Simulation summary

compound, system, functional, remark, Arrhenius activation energy referenced to the adsorbed state at 250 °C [eV], "lg(A/s⁻¹) for the forward reaction of the adsorbed reactant, T = 250 °C", "lg(k/s⁻¹) for the reaction starting from the adsorbed state, 250 °C", "decadic logarithm of the reverse reaction rate constant, k in s⁻¹, at 250 °C", log10 of the probability of reaction per gas-surface collision at 250 °C
bare C54-TiSi2(001), "reaction MoCl5 → MoCl3* + Cl* + Cl* (in which further bonds part too), 1.57 nm² cell, gas at 10 Pa", transition-state theory on r2SCAN+rVV10, this method missed its lab check on sticking probabilities; other bonds change too; the slab has a lower form, 0.23, 12.6, 10.4, 5.3, 0.0